Computed values

orthorhombic In2BrCl (Pmc21)
functional: an estimate of the branch point (r²SCAN+rVV10)
EBP − E_VBM: 0.26 eV

trigonal Cd2TeF2 (P-3m1)
functional: an estimate of the branch point (r²SCAN+rVV10)
EBP − E_VBM: 0.21 eV

orthorhombic ZnInNS (Pca21)
functional: an estimate of the branch point (r²SCAN)
EBP − E_VBM: 1.35 eV